Calculated properties

We ran GGA-PBEsol on ordered Mg0.2Zn0.8S0.6Se0.4 (space group #119) and found that its average volume per atom is 21.1 Å³/atom.